Simulation summary

r2SCAN+rVV10 predicts that the clean Mo(100) surface after uptake of 1.3 Cl atoms/nm² (surface unit cell of 0.79 nm²) (remark: a rebuilt layer, which a real surface needn't reach; from a provisional projection; r2SCAN+rVV10's magnetism here may be an artefact) has a mean Cl-Mo ICOHP (added Cl bonded to 2 Mo) of -2.52 eV and a mean Cl-Mo bond order ICOBI (added Cl bonded to 2 Mo) of 0.37.
r2SCAN+rVV10 gives 1L-MoS2 after adsorption of 8.6 Cl/nm² (surface unit cell of 1.40 nm²) (remark: a rebuilt layer, which a real surface needn't reach; from a provisional projection) a mean Cl-Mo ICOHP (added Cl bonded to 1 Mo) of -4.47 eV and a mean Cl-Mo bond order ICOBI (added Cl bonded to 1 Mo) of 0.92.